Calculations on neutral antisite Cu on the Al sublattice (Cu(Al)) (next to 2 Al, 4 Cu, 3 Nb and 3 Ta) in ordered Ta0.5Nb0.5CuAl [Amm2] (36-atom supercell, referenced to the pure elements) with DFT-HSE06 (remark: doubtful: it includes the strain energy of another functional's geometry) yield an E_f of 1.47 eV.

Calculations on Li on the vanadium site (Li(V)) in V2Y2O7 [Fd-3m] (sublattice concentration 1/8) with DFT-HSE06 yield a net spin magnetisation per cell of 4 μB and a maximum local spin moment of 0.881 μB.

Calculations on a neutral missing La atom (V(La)) (site 3 of 3) in ordered LaIn0.2Al0.8 [P4/mmm] (simulation box of 40 atoms) with HSE12s yield a near-Fermi-level density of states (DOS, window half-width ≈ 0.4 eV) of 0.496 states/eV per atom.

With HISS, we obtain for a (110)-oriented film of ordered GaP0.5As0.5 (t ≈ 10 Å, outermost As atoms replaced with N) (remark: doubtful: the cells may differ in a second way, such as a distortion that only some of them made, so their differences needn't come from the stated change) an IP of 5.12 eV.

Calculations on N on the O site (N(O)) (next to 1 Hf and 2 Nb) in VNb2HfO8 [Cmmm] (sublattice concentration 1/16) with DFT-r2SCAN yield a cell parameter a of 6.660 Å, a unit cell dimension b of 6.786 Å, a c-axis lattice parameter of 6.212 Å, a mean dopant-site bond length (CN = 3) of 1.999 Å and a ΔV/V (per-atom volumes) of 0.757 %.

Calculations on Pb on the Al site (Pb(Al)) (site 2 of 2) in ordered AlP0.5Sb0.5 [Pmc21] (sublattice concentration 1/16) with DFT-HSE06 (remark: doubtful: it includes the strain energy of another functional's geometry) yield a ΔE_sub of 1.87 eV.

Calculations on W on the Mo site (W(Mo)) (8-fold site) in Mo4Ta [I4/mmm] (sublattice concentration 1/20) with PET-OMat-S (machine-learned potential) yield a ΔE_sub of -0.03 eV.

Calculations on Ga5InTeSe2S3 [Cm] with r2SCAN+D3(BJ) yield an average distance from Se to its 3 nearest neighbors of 2.513 Å and an average distance from S to its 3 nearest neighbors of 2.361 Å.

Calculations on Li9Si2Ge [Immm] with DFT-PBEsol yield an average volume per atom of 14.6 Å^3/atom.

With DFT-PBEsol, we obtain for Ag2SiSeTe2 [Cmc21] an average volume per atom of 27.4 Å^3/atom.

With DD-r2SCANH, we obtain for AuKCl2 [P63/mmc] a calculated largest gap near EF of 7.205 eV and a calculated occupied-unoccupied gap of 7.205 eV.

Calculations on Pt3TiHf [Cmcm] with MACE-MPA-0 (machine-learned potential) yield a formation energy from the elements of -1.01 eV atom⁻¹.

With DFT-r2SCAN, we obtain for the (010) surface of FeAsSe [P21/c] (11.6 Å film) an IP of 4.76 eV.

Calculations on a neutral missing Au atom (V(Au)) (site 5 of 5) in Al3Au7La2 [P2/m] (simulation box of 24 atoms) with mBEEF yield a near-Fermi-level density of states (DOS, window half-width ≈ 0.4 eV) of 0.469 states/eV per atom.

With DFT-r2SCAN, we obtain for the RbCsHOCl (010) surface [Cm] (12.9 Å thick layer) a distance between the top and bottom atomic planes of the slab of 11.31 Å and a minimum interatomic distance of 0.963 Å.

With DFT-PBEsol, we obtain for Se on the S site (Se(S)) (next to 3 Al and 1 Zn) in Al5ZnS8 [F-43m] (sublattice concentration 1/32) a ΔE_sub of 0.59 eV.